Calculated properties

crystal; symmetry; case; method; remark; surface energy γ [J/m²]
orthorhombic TaNi2Ir intermetallic; Cmcm, #63; (001) slab, spin-restricted; r2SCAN meta-GGA; -; 2.47
tetragonal potassium tantalum niobium oxide (K2TaNbO6); P4mm, #99; (110) slab; r2SCAN meta-GGA; -; 1.16
orthorhombic thallium niobium sulfide (Tl3NbS4); Pnma, #62; (021) slab; r2SCAN+rVV10; -; 0.27
triclinic calcium hafnium oxide (CaHf4O9); P-1, #2; (111) slab; r2SCAN meta-GGA; -; 1.21
hexagonal thallium gallium molybdenum oxide (TlGa3Mo3O11); P63mc, #186; (0001) slab; r2SCAN meta-GGA; may be polar; 1.17
Fe4B; P-421c; (212) surface; r2SCAN meta-GGA; -; 2.32
rhombohedral Sb9Te(0001) slab; R-3m, #166; -; r2SCAN+D4; -; 0.16
orthorhombic yttrium cobalt silicide (YCoSi2); Cmcm, #63; (100) slab, spin-restricted; r2SCAN meta-GGA; -; 1.77